{"compound": "clean GaN (112̄0) facet", "system": "neutral B atom on Ga's site, 1.14 nm² simulation cell", "method": "r2SCAN+rVV10", "Bader partial charge on boron in the outermost atomic layer [e]": 2.26, "q_Bader(B), second atomic layer [e]": 2.22, "Bader charge of B in the second subsurface layer [e]": 2.19, "q_Bader(B), fourth atomic layer [e]": 2.20, "Bader charge of B in layer 5 [e]": 2.20}